First-principles data

Beryllium-site germanium (GeBe) (site 5 of 10) in MnHfBe₂₄ in C2/m (1 in 24) was studied in MACE-MPA-0 (machine-learned potential), where its energy of substitution equals 1.1 eV.
Within SevenNet-l3i5 (machine-learned potential), silver-site palladium (PdAg) in SnAgLi₂ in F-43m (1 in 8) is found to have an energy of substitution of -0.9 eV.
Within PBE+D3, cadmium-site silver (AgCd) in alpha-cadmium sulphate in Pmn2₁ (1 in 4) (remark: doubtful: it includes the strain energy of another functional's geometry) is found to have an energy of substitution of 2.9 eV.
Niobium-site yttrium (YNb) in NbSi₃C₄ in P3m1 (1 in 4) was studied in DFT (PBEsol), where its energy of substitution equals 0.3 eV.
Germanium-site aluminum (AlGe) (6-fold site) in Ge₂SiN₄ in Imma (1 in 8) was studied in PBE+D3 (remark: doubtful: it includes the strain energy of another functional's geometry), where its energy of substitution equals -1.7 eV.
Within AM05, tantalum-site hafnium (HfTa) (site 2 of 2) in Ta₃TiC₄ in Pmmm (1 in 12) (remark: doubtful: it includes the strain energy of another functional's geometry) is found to have an energy of substitution of -0.7 eV.
Gallium-site aluminum (AlGa) in GaIn in Pm-3m (1 in 16) was studied in DFT (r2SCAN), where its energy of substitution equals 0.3 eV.
Within DFT (PBEsol), Al substituting for Si (next to 4 Pd and 2 Pt) in PtPdSi2 in P4mm (1 in 16) (remark: doubtful: it includes the strain energy of another functional's geometry) is found to have an energy of substitution of -1.0 eV.
Within PBE+D3(BJ), sulfur-site phosphorus (PS) (site 5 of 5) in Hf₃S₅Se in P3m1 (1 in 20) is found to have an energy of substitution of 2.8 eV.
Aluminum-site cadmium (CdAl) (next to 8 Al, 2 Ti and 2 W) in Al₆WTi in C2/m (1 in 18) was studied in LAK (remark: doubtful: it includes the strain energy of another functional's geometry), where its energy of substitution equals 1.5 eV.
Hg substituting for Al in calcite-type AlBO3 in R-3c (1 in 8) was studied in DFT (PBE), where its energy of substitution equals 9.2 eV.
In substituting for Cu in SnCuO2 in P4mm (1 in 8) was studied in rVV10, where its energy of substitution equals -1.7 eV.
Within DFT (PBE), aluminum-site cadmium (CdAl) (6-fold site) in Al₃YN₄ in C2/m (1 in 12) is found to have an energy of substitution of 4.5 eV.
Sulfur-site selenium (SeS) in tetragonal palladium(II) sulfide (1 in 16) was studied in DFT (PBE), where its energy of substitution equals 0.2 eV.
Within DFT (PBE), O substituting for N (site 1 of 2) in β-Si3N4 in P63/m (1 in 16) is found to have an energy of substitution of 1.0 eV.
Within vdW-DF-C09, Sb substituting for S in Mg4SSe3 in Pm (1 in 4) (remark: doubtful: it includes the strain energy of another functional's geometry) is found to have an energy of substitution of 4.2 eV.
Within PBE+D3(BJ), cadmium-site gallium (GaCd) in Zn₂CdO₃ in P3m1 (1 in 4) (remark: doubtful: it includes the strain energy of another functional's geometry) is found to have an energy of substitution of -2.1 eV.
Within DFT (PBEsol), Sb substituting for Ge (site 3 of 3) in SnSi4C2Ge3 in Cm (1 in 9) is found to have an energy of substitution of 0.8 eV.
Within TPSS, carbon-site oxygen (OC) in Si₂CGe in Pmm2 (1 in 8) (remark: doubtful: it includes the strain energy of another functional's geometry) is found to have an energy of substitution of -3.3 eV.
Within rVV10, molybdenum-site scandium (ScMo) in MoW₃S₈ in P-6m2 (1 in 4) (remark: doubtful) is found to have an energy of substitution of 0.3 eV.
Ba substituting for Sr in rock-salt SrTe in Fm-3m (1 in 16) was studied in PET-MAD-S 1.6 (machine-learned potential), where its energy of substitution equals -0.1 eV.
Silicon-site arsenic (AsSi) in C54 titanium disilicide (under +2.4% of biaxial strain in the (001) plane, 1 in 24) was studied in SevenNet-l3i5 (machine-learned potential), where its energy of substitution equals 0.0 eV.
Germanium-site antimony (SbGe) in SnZn₂GeN₄ in Pc (1 in 4) was studied in DFT (PBE), where its energy of substitution equals 2.4 eV.
Within MACE-MPA-0 (machine-learned potential), gold-site indium (InAu) in CuAu₂ in P-3m1 (1 in 18) is found to have an energy of substitution of -0.3 eV.